Simulation summary

At the HSE06 hybrid DFT level, polar orthorhombic (Pca21) Hf0.5Zr0.5O2 with Mg on 3.12% of the cation sites, compensating vacancies on 1.56% of the O sites and uncompensated vacancies on 1.56% of the O sites (stress-free, one quasi-random Zr16Hf15MgO62 cell, single domain, axis 1 the long one and 3 along the polarization as counted from fluorite) (remark: not checked against measurements) shows a piezoelectric constant e33 of -0.93 C/m², a piezoelectric constant e31 of -1.05 C/m², a piezoelectric constant e32 of -1.16 C/m², a piezoelectric constant e15 of -0.06 C/m² and a piezoelectric constant e24 of 0.83 C/m².
At the r²SCAN on r²SCAN+rVV10 geometries level, the reaction Si-O + HF → Si-F + H-O of one molecule with one Si-O bond in a-La2Si2O7 (single site picked for low TS energy, d(Si–O) = 1.61 Å, attacked Si coordination 4 O, leaving O coordination 1 Si + 2 La, angles to the bond at that O = 121°, 125°) (remark: the same calculation in r2SCAN+rVV10 missed its lab check on reaction energies; a learned potential made the glass; other bonds change too; the search is unsure in glasses with a metal; the attacked bond doesn't fully break) shows a reaction energy (from the free gas and the empty glass, negative if favourable) of -0.49 eV.
At the binary-encounter-Bethe (BEB) theory on G0W0 levels//ωB97X-D3(BJ) level, gaseous AlH(OH) (name: hydrido(hydroxo)aluminium) (remark: this method missed its lab check) shows a peak total electron-impact ionization cross section of 5.73 Å².
According to r2SCAN meta-GGA, an O atom (bonded to 2 In and 1 Ga; 2.61 Å from the defect) at interstitial H (charge +1; as a hydroxyl; nearest metals Ga at 2.4 Å, In at 2.6 Å, In at 2.6 Å, In at 2.7 Å and In at 2.9 Å) in a-InGaO (In:Ga = 1:1) (remark: such values missed their lab check; a learned potential made the glass) has a quadrupole coupling C_Q of ¹⁷O of 4.96 MHz and a field-gradient asymmetry η of 0.17.